Simulation summary

| crystal | space group | case | method | remark | result | experiment |
|---|---|---|---|---|---|---|
| Ho<sub>3</sub>GaO<sub>6</sub> (1 1 0) | No. 36 | - | r²SCAN | - | surface energy 1.16 J m-2 | - |
| Ca3In2Ge3O12 | Ia-3d | - | HSE | - | cell volume per atom 12.6 Å^3/atom | - |
| Sc<sub>3</sub>Ni<sub>2</sub> | No. 148 | - | r²SCAN | - | calculated electronic band gap 0.00 eV | - |
| pseudobrookite cobalt dititanate | - | - | HSE | - | HSE06 frequency of the strongest IR mode 384 cm^-1; HSE06 I<sub>IR</sub> of the most intense line 2828 km/mol per formula unit; HSE06 total integrated infrared absorption intensity per unit volume 124.82 km/mol per Å³; HSE06 intensity of the strongest IR band as a share of the total IR intensity 25 %; maximum phonon frequency ω<sub>max</sub> at Γ (HSE06, no NAC) 793 cm^-1 | - |
| BiS<sub>2</sub> (bismuth disulfide) | No. 12 | - | rev-vdW-DF2 | - | interlayer sliding barrier 4.66 meV Å⁻² | - |
| Ba2PBr | R-3m | - | r²SCAN+rVV10 | - | net spin moment 0.00 μ_B/atom | - |
| zinc-blende cobalt monoxide | No. 216 | - | r²SCAN+U | - | maximum local magnetic moment 2.44 Bohr magnetons; magnetization 0.00 T; E(lowest non-FM order) − E(FM) -90 meV per magnetic atom | CoO (NaCl type): ordered moment 3.8 μB (for Co, low temperature, type 2 structure, moment 11.5 deg from [001], neutron diffraction) |
| Ca<sub>3</sub>Ni<sub>4</sub>Ge<sub>4</sub> (5 1 0) | No. 71 | spin-unpolarized | r²SCAN | - | surface energy 0.83 J m-2 | - |
| ErAgTe<sub>2</sub> | No. 113 | - | HSE | 4f levels left out | calculated electronic band gap 1.45 eV | - |
| La<sub>3</sub>Sn<sub>4</sub> (0 1 0) | No. 63 | - | RPBE | - | ΔE_H (RPBE) -0.05 eV; OH adsorption energy using the revised PBE functional of Hammer, Hansen and Nørskov -1.40 eV; relative adsorption energy E<sub>ad</sub>(H) − E<sub>ad</sub>(OH) at the RPBE level 1.35 eV | - |
| Dy<sub>3</sub>Cu<sub>6</sub>Sn<sub>5</sub> | No. 71 | - | r²SCAN+rVV10 | - | ρ 9.19 g/cc; energy above the lowest-energy combination of other phases 15 meV atom⁻¹; D(E<sub>F</sub>) 0.26 per eV per atom | - |
| GdCo<sub>4</sub>B | No. 191 | - | r²SCAN | - | ρ 8.99 g/cc; energy above the lowest-energy combination of other phases 44 meV atom⁻¹; cohesion energy 5.05 eV atom⁻¹; D(E<sub>F</sub>) 0.57 per eV per atom | - |
| Cs2NiO2 | I4/mmm | (211) surface | r²SCAN+U+rVV10 | - | surface energy 0.32 J m-2 | - |
| Li<sub>7</sub>TaO<sub>6</sub> (1 1 1) | No. 1 | - | r²SCAN | may be polar | surface energy 0.81 J m-2 | - |
| SbTe<sub>2</sub>Se<sub>6</sub> | No. 2 | - | r²SCAN+rVV10 | - | ρ 5.00 g/cc; energy above the lowest-energy combination of other phases 68 meV atom⁻¹; cohesion energy 2.69 eV atom⁻¹ | - |
| La<sub>2</sub>WN<sub>3</sub> (0 0 1) | No. 71 | - | r²SCAN | - | electron work function 1.79 eV | - |